Calculated properties

Tl-doped ZnO (P63mc, 6.25% of Zn sites substituted, 2.6×10²¹ cm⁻³), regularly spaced neutral dopants, constrained to the pristine r2SCAN cell, no SO coupling by LAK on r2SCAN geometries (remark: not checked against measurements) → Fermi level above the conduction band edge (undoped host with as many electrons in jellium) 1.746 eV
the reaction Al(CH3)2* → Al(CH3)* + CH3* on Al/Cu-terminated η2-CuAl(001) (axes b < c < a) by harmonic transition-state theory on RPBE//rev-vdW-DF2 → log10 of the forward rate constant in s⁻¹ (200 °C) 10.3, log10 of the forward rate constant in s⁻¹ (300 °C) 10.8, log10 of the forward rate constant in s⁻¹ (400 °C) 11.2, log10 of the backward rate constant in s⁻¹ (300 °C, per site at unit coverages) 6.2
zinc blende Si0.5Ge0.5 (F-43m), substitutional Mn impurity at the Si site (Mn_Si), an ordered alloy, charge 0, spin 3/2, about C3v symmetry, nucleus: Ge with 3 Si at 2.38 Å and 1 Mn at 2.45 Å, 2.45 Å from the atom with the most spin by r2SCAN on HSE06 geometries (remark: may be spin-contaminated; sensitive to the k-mesh; rough, as it's sensitive to the k-mesh; the isotropic part lacks core polarization) → isotropic ⁷³Ge hyperfine coupling a 4.28 MHz, axial ⁷³Ge hyperfine coupling b (A∥ = a + 2b) -0.27 MHz
low-cristobalite SiO2 (101) facet terminated by single silanols at 4.9/nm², Cl atom (in Cl2H2O2W; bonded to W) of the adsorbed product of the step O-WCl3(OH)* + H2O → O-WCl2(OH)2* + HCl (earlier: WCl5 binds at O-H and loses Cl as HCl, then H2O replaces the grafted group's Cl with OH, releasing HCl), adsorbed at a surface density of 0.61 × 10¹⁴ per cm² by r2SCAN+rVV10 (remark: the product may have lower forms) → bond length Cl-W 2.26 Å, height above the adsorbate-free surface's top heavy atom 2.5 Å